Computed values

1. HfTi3O8 [P2], +1% biaxial strain in the (001) plane: DFT-r2SCAN cell parameter a 4.687 Å, b-axis length 5.622 Å, unit cell dimension c 4.939 Å, density ρ 5.743 g cm⁻³, ⟨d<sub>NN</sub>⟩ 1.903 Å, shortest O–X distance (X in the first shell) 1.871 Å
2. MnFe3 [P4/mmm]: DFT-PBEsol cell parameter a 2.766 Å, unit cell dimension c 5.617 Å, density ρ 8.600 g cm⁻³, ⟨d<sub>NN</sub>⟩ 2.405 Å
3. GeSi<sub>3</sub>O<sub>8</sub> [C2]: DFT (LDA) cell parameter a 6.948 Å, b-axis length 6.938 Å, unit cell dimension c 6.822 Å, density ρ 2.877 g cm⁻³, ⟨d<sub>NN</sub>⟩ 1.623 Å, angle between the a and c axes of the conventional cell 90.22 deg
4. CsCl-type AgLa [Pm-3m]: DFT-PBE cell parameter a 3.831 Å, density ρ 7.287 g cm⁻³, ⟨d<sub>NN</sub>⟩ 3.318 Å, shortest La–X distance (X in the first shell) 3.318 Å, distance from La to its farthest first-shell neighbor 3.318 Å [measured: a = 3.814 Å (CsCl type, polycrystal, 298 K, X-ray diffraction)]